Simulation summary

When the P21/c SrBiO3(010)/Fd-3m ZnRh2O4(110) heterojunction is calculated with r2SCAN+rVV10 with HSE06 band edges, the hole barrier from SrBiO3 into ZnRh2O4 is 0.35 eV and the electron barrier from ZnRh2O4 into SrBiO3 is -1.49 eV.
We ran r2SCAN+rVV10 with HSE06 band edges on the F-43m GaN(110)/Pnma YF3(010) heterojunction and found that its hole barrier from GaN into YF3 is 4.59 eV and its electron barrier from YF3 into GaN is -2.72 eV.
We ran r2SCAN+rVV10 with HSE06 band edges on the Pbcn BiVO4(010)/I41/a CaWO4(001) heterojunction and found that its hole barrier from BiVO4 into CaWO4 is 0.76 eV and its electron barrier from CaWO4 into BiVO4 is -1.27 eV.
When P3121 BaZnO2(01-12) on P-43m Cu3TaTe4(100) is calculated with r2SCAN+rVV10 with HSE06 band edges, the hole barrier from BaZnO2 into Cu3TaTe4 is -1.17 eV and the electron barrier from Cu3TaTe4 into BaZnO2 is 1.18 eV.
We ran r2SCAN+rVV10 with HSE06 band edges on P-31m CaSb2O6(10-11) on P63mc ZnO(10-10) and found that its hole barrier from CaSb2O6 into ZnO is -1.49 eV and its electron barrier from ZnO into CaSb2O6 is 0.79 eV.
We ran r2SCAN+rVV10 with HSE06 band edges on the Fm-3m SrF2(110)/Fddd Sc2Te3(001) heterojunction and found that its hole barrier from SrF2 into Sc2Te3 is -6.44 eV and its electron barrier from Sc2Te3 into SrF2 is 2.30 eV.
When the I-42d AgAlTe2(103)/Pnnm RuAs2(001) heterojunction is calculated with r2SCAN+rVV10 with HSE06 band edges, the hole barrier from AgAlTe2 into RuAs2 is -0.21 eV and the electron barrier from RuAs2 into AgAlTe2 is 0.75 eV.
When the F-43m CdSe(110)/I-42d AgAlTe2(110) heterojunction, fit 3 is calculated with r2SCAN+rVV10 with HSE06 band edges (remark: this method missed its lab check), the hole barrier from CdSe into AgAlTe2 is -0.69 eV and the electron barrier from AgAlTe2 into CdSe is -1.26 eV.
When the Fm-3m MgO(100)/R3m InSe(0001) heterojunction is calculated with r2SCAN+rVV10 with HSE06 band edges, the hole barrier from MgO into InSe is -0.79 eV and the electron barrier from InSe into MgO is 4.78 eV.
When the P-4m2 AlInAs2(100) [zincblende (110)]/R-3m RbLuSe2(10-14) heterojunction is calculated with r2SCAN+rVV10 with HSE06 band edges, the hole barrier from AlInAs2 into RbLuSe2 is 0.50 eV and the electron barrier from RbLuSe2 into AlInAs2 is -0.75 eV.
When the Pm-3m Mg3NF3(100)/P4/nmm SnO(001) heterojunction is calculated with r2SCAN+rVV10 with HSE06 band edges, the hole barrier from Mg3NF3 into SnO is -1.90 eV and the electron barrier from SnO into Mg3NF3 is 3.34 eV.
We ran r2SCAN+rVV10 with HSE06 band edges on the Pn-3m Cu2O(110)/P-4m2 CdZnTe2(001) [zincblende (100)] heterojunction and found that its hole barrier from Cu2O into CdZnTe2 is -0.02 eV and its electron barrier from CdZnTe2 into Cu2O is 0.40 eV.
When the Fddd RuGa2(111)/Ia-3 La2O3(110) heterojunction is calculated with r2SCAN+rVV10 with HSE06 band edges, the hole barrier from RuGa2 into La2O3 is 3.94 eV and the electron barrier from La2O3 into RuGa2 is -0.38 eV.
When the Fm-3m PbSe(100)/P42/mnm MgF2(100) heterojunction is calculated with r2SCAN+rVV10 with HSE06 band edges, the hole barrier from PbSe into MgF2 is 6.75 eV.
We ran r2SCAN+rVV10 with HSE06 band edges on the P-31m CdAs2O6(10-10)/P63/mmc SrIn2P2(0001) heterojunction and found that its hole barrier from CdAs2O6 into SrIn2P2 is -3.19 eV and its electron barrier from SrIn2P2 into CdAs2O6 is 0.03 eV.
When the P63/mmc LaSeF(0001)/R-3m Bi2GeTe4(0001) heterojunction is calculated with r2SCAN+rVV10 with HSE06 band edges, the hole barrier from LaSeF into Bi2GeTe4 is -1.44 eV.
We ran r2SCAN+rVV10 with HSE06 band edges on Pmc21 ScAlN2(100) [wurtzite (11-20)] on 4H SiC(10-10) and found that its hole barrier from ScAlN2 into SiC is -0.89 eV and its electron barrier from SiC into ScAlN2 is 0.18 eV.
We ran r2SCAN+rVV10 with HSE06 band edges on the Pbam PbZrO3(011)/P-3m1 PtS2(0001) heterojunction and found that its hole barrier from PbZrO3 into PtS2 is -1.10 eV and its electron barrier from PtS2 into PbZrO3 is 1.23 eV.
When the I4/mmm Ba2ZrO4(001)/P63/mmc InSe(0001) heterojunction is calculated with r2SCAN+rVV10 with HSE06 band edges, the hole barrier from Ba2ZrO4 into InSe is 0.49 eV and the electron barrier from InSe into Ba2ZrO4 is 3.98 eV.
We ran r2SCAN+rVV10 with HSE06 band edges on the Fm-3m Cs2TeBr6(100)/P42/mmc PtS(101) heterojunction and found that its hole barrier from Cs2TeBr6 into PtS is -1.47 eV and its electron barrier from PtS into Cs2TeBr6 is -0.60 eV.
We ran r2SCAN+rVV10 with HSE06 band edges on the 6H SiC(0001)B/P-3m1 CaMg2N2(0001) heterojunction and found that its hole barrier from SiC into CaMg2N2 is -0.72 eV and its electron barrier from CaMg2N2 into SiC is -1.11 eV.
We ran r2SCAN+rVV10 with HSE06 band edges on the Fm-3m ZrO2(111)/Pnnm RuAs2(010) heterojunction and found that its hole barrier from ZrO2 into RuAs2 is -2.10 eV and its electron barrier from RuAs2 into ZrO2 is 1.90 eV.
When the P63/mmc Zr2N2S(0001)/R-3 CrCl3(0001) heterojunction is calculated with r2SCAN+rVV10 with HSE06 band edges, the hole barrier from Zr2N2S into CrCl3 is 2.84 eV and the electron barrier from CrCl3 into Zr2N2S is 0.36 eV.
We ran r2SCAN+rVV10 with HSE06 band edges on the Fm-3m LaP(100)/Pnma BaCu2Se2(100) heterojunction and found that its hole barrier from LaP into BaCu2Se2 is 0.81 eV and its electron barrier from BaCu2Se2 into LaP is -0.81 eV.